Calculated properties

third intermediate in the aqueous oxidation of the Cd-Se bond of Cd(OH)(H2O)2-SeH (a cluster model of CdSe) by Br2, 3 further explicit waters, etchant at 1 mol/L, multistep oxidation; at this point: with the bond whole and no new group other than water on the metal after the oxidant has split | ωB97M-V/SMD//B3LYP-D4 | WBI(Cd–Se_leaving): 0.14 | IAO net charge q(Cd) of the central atom: 1.53 e | leaving Se atom charge (IAO): 0.12 e